Q: What does HSE06 with spin–orbit coupling give for hole transport in triclinic KHSeO$_{3}$ in P$\bar{1}$?
A: The thermopower at 900 K for a doping level of 1e+18 cm⁻³ is 788 uV/K, the thermopower at 900 K for a doping level of 1e+19 cm⁻³ is 589 uV/K, the thermopower at 900 K for a doping level of 1e+20 cm⁻³ is 390 uV/K and the thermopower at 900 K for a doping level of 1e+21 cm⁻³ is 189 uV/K.